Simulation summary

r2SCAN predicts that the (0001) surface of BaPb3Bi [R3m] (remark: on the second side of (0001), next to Ba and Pb, at a higher saddle than the lowest, with the bond at 0.88 Å) has a r2SCAN transition-state energy for H2 dissociation of 1.31 eV. r2SCAN predicts that trigonal Lu3SeS2 (10-12) [P-3m1, No. 164] (remark: on (10−12), next to Lu) has a r2SCAN transition-state energy for H2 dissociation of 0.49 eV.